Calculated properties

[r²SCAN] CaMgIrSn [Cmc21]: EFG Vzz (Ir) = 22.6 ×10²¹ V/m², iridium electric field gradient (EFG) asymmetry parameter = 0.02, Ir NQCC (absolute value) = 446 MHz, highest Ir NQR frequency = 223 MHz
[r²SCAN] ZrMoSi [Pnma], neutral zirconium vacancy (V_Zr), Zr-rich: unrelaxed defect formation energy = 4.52 eV
[HSE06 with spin–orbit coupling] Ba2Mg3F10 [C2/m], p-type conduction (remark: The holes are so heavy that they may hop rather than move in bands, which the calculation assumes): maximum power factor divided by relaxation time at 600 K = 3.3 ×10¹⁰ W/(m K² s), maximum power factor divided by relaxation time at 900 K = 3.8 ×10¹⁰ W/(m K² s)
[r²SCAN] Ba2AuZn4Ge3 [P-4m2]: K/G = 3.06
[HSE06 with spin–orbit coupling] Cd2SnSiAs4 [I-42m], conduction-band electrons: maximum PF/τ at 300 K with a Seebeck coefficient of at least 100 μV/K in magnitude = 0.61 ×10¹⁰ W/(m K² s), maximum PF/τ at 600 K with a Seebeck coefficient of at least 100 μV/K in magnitude = 12 ×10¹⁰ W/(m K² s)
[r2SCAN+rVV10 shifted to the HSE06 gap] NiC8H12S4 [P-1]: direct optical absorption coefficient α at λ = 589 nm = 4.9 per μm
[HSE06 with spin–orbit coupling] BiAlBr6 [P-1], p-type conduction: maximum power factor divided by relaxation time at 900 K = 7.0 ×10¹⁰ W/(m K² s)
[r²SCAN] Sr6Ga2Sn [Immm]: atomic volume = 37.9 Å³ per atom
[r²SCAN] La2Rh3IrP4 [P-4m2], 193Ir Mössbauer spectrum: quadrupole splitting ΔEQ of Ir = -2.78 mm/s, EFG Vzz (Ir) = -18.0 ×10²¹ V/m², iridium electric field gradient (EFG) asymmetry parameter = 0.00
[r²SCAN] Y2Pt2Ag [P4/mbm]: EFG Vzz (Pt) = 18.5 ×10²¹ V/m², platinum electric field gradient (EFG) asymmetry parameter = 0.32
[r²SCAN] Fe5Al4Si [P4/mmm]: resistivity–mean free path product along the worst axis = 39.3 ×10⁻¹⁶ Ω m², transport spin polarisation = 1 %
[r2SCAN with HSE06 band edges] Ba4Ti3O10 [Fmm2], interstitial titanium (Ti_i), defect formation energy minimized over growth conditions (remark: further charges may be stable): defect formation energy E^f for a mid-gap Fermi level = -2.15 eV